InGaO₃ [R3c] by PBEsol -> bulk modulus 176 GPa
IrPt₂Ni₅Si₈ [Pm], neutral antisite platinum on the nickel sublattice (PtNi) (site 4 of 5), 32 atoms per supercell, pure elements as reference by PBEsol -> formation energy -0.2 eV
Sn₄GeSeTe₄ [Cm] by PBEsol -> lattice constant a 7.513 Å, lattice constant b 4.338 Å, lattice constant c 18.06 Å
ordered Sn₀.₂₅Si₀.₇₅ [P4̄m2], neutral silicon monovacancy (VSi) (next to 4 Si), 32 atoms/cell by PBE -> mean outward shift of the defect site's first shell of neighbours -0.361 Å, largest shift of a host atom 0.425 Å
ordered HfSe₀.₇₅S₁.₂₅ [Cm], freestanding sheet, 2 layers thick by HSE06@PBE -> calculated band gap 1.5 eV
L10 NiZn [P4/mmm], (110) surface, 7.7 Å film by PBE -> work function 4.5 eV
tetragonal WO₃ [P4/ncc], (100) surface, t_film = 7.9 Å by PBE (remark: doubtful: it includes the strain energy of another functional's geometry) -> surface energy 0.8 J/m²
In₂BPSb₂ [P3m1], (112̄0) surface, t_film = 8.4 Å by PBEsol -> ionization potential 4.6 eV